Crystal & Case & Functional & Bader charge of V (average) [e] & Bader charge of Zr (average) [e] & Bader charge of O (average) [e] & Bader charge of N (average) [e] \\
\hline
polar orthorhombic (Pca21) ZrO2 with V on 3.12% of the cation sites and N on 1.56% of the anion sites & stress-free, one quasi-random Zr31VO63N cell & r2SCAN+rVV10 & 2.19 & 2.69 & -1.34 & -1.18 \\